Computed values

We ran DFT (PBEsol) on a Zn-on-Ga substitution (Zn_Ga) (3-fold site) in Ba2Sr3InGa5 (P-6m2, no. 187) (on 1 of 20 sublattice sites) and found that its electronic DOS in a window of about ±0.4 eV centered on the Fermi energy is 0.582 states/eV per atom.
We ran AM05 on a Pt-on-Ni substitution (Pt_Ni) in Ti2MnIr2NiAl2 (P-4m2, no. 115) (on 1 of 4 sublattice sites) and found that its electronic DOS in a window of about ±0.4 eV centered on the Fermi energy is 0.446 states/eV per atom.
We ran vdW-DF on a Pb-on-Pd substitution (Pb_Pd) in pyrite-type PdSe2 (on 1 of 8 sublattice sites) and found that its electronic DOS in a window of about ±0.4 eV centered on the Fermi energy is 0.541 states/eV per atom.
When Cu3Au-type PtCu3 is calculated with HSE12s, the electronic DOS in a window of about ±0.4 eV centered on the Fermi energy is 0.236 states/eV per atom.